Simulation summary

1. CaPb2Te3(10-10) slab (space group P-3m1), 11.8 Å film: LDA (remark: doubtful: it includes the strain energy of another functional's geometry) E_surf 0.57 J/m^2
2. β-USi2(11-20) slab, 10.0 Å film: GGA-PBEsol E_surf 1.55 J/m^2